When cubic CoO (F-43m) (ferromagnetic alignment) is calculated with HSE06, the magnetic moment is 1.50 μB/atom. When LuNiO3 (Pnma) (+2.25% shear strain between [010] and [100]) is calculated with r2SCAN, the magnetic moment is 0.20 μB/atom. We ran HSE06 on BiVCl6 (R-3) and found that its magnetic moment is 0.25 μB/atom. We ran r2SCAN on Fe2Si (P-62m) (at 3 GPa) and found that its magnetic moment is 1.50 μB/atom.